Simulation summary

| Compound | Case | Functional | Remark | IR intensity per cell with the field normal to the surface [km/mol] |
|---|---|---|---|---|
| OH-terminated α-cristobalite SiO<sub>2</sub>(101) with 4.9 single Si-OH groups per nm² | band of the Si-O stretch of O bonded to Mo and Si (mixed with the Si-O stretch of OH bonded to Si; Mo-O stretch of O bonded to Mo and Si; one mode per cell) at the reacting site after the step O-MoCl4* + N2H4 → O-MoCl3(NHNH2)* + HCl (earlier: MoCl5 binds at O-H and loses Cl as HCl), slab model with a cell area of 1.6 nm² | r2SCAN+rVV10 | not checked against measurements; the product may have lower forms | 280 |
| bare W(110) | band of the in-plane vibration of H bonded to three W (the lower in wavenumber of 2 such; one mode per cell) at the reacting site after the step EtSH → SEt* + H* (EtSH dissociates at a bond to H), 1.1 nm² cell | rev-vdW-DF2 | not checked against measurements; the product may have lower forms | 0.1 |
| amorphous InGaZnO<sub>4</sub> surface with 6.9 OH groups per nm² | band of the Si-C stretch of CH3 bonded to Si (mixed with the rock of CH3 bonded to Si; 2 modes per cell) at the reacting site after the step O-H* + O-SiMe2(NMe2)* → (O)2SiMe2* + HNMe2 (earlier: SiMe2(NMe2)2 binds at O-H and loses NMe2 as HNMe2), slab model with a cell area of 1.2 nm² | PBEsol | not checked against measurements; one small patch, and a learned potential made the glass; the product may have lower forms | 2.3 |
| ZrO<sub>2</sub>(-111) (monoclinic, clean surface) | band of the umbrella of CH3 bonded to Si (3 modes per cell) at the reacting site after the step SiMe3(NMe2) → SiMe3* + NMe2*, slab model with a cell area of 1.3 nm² | PBEsol | not checked against measurements; the product may have lower forms | 16 |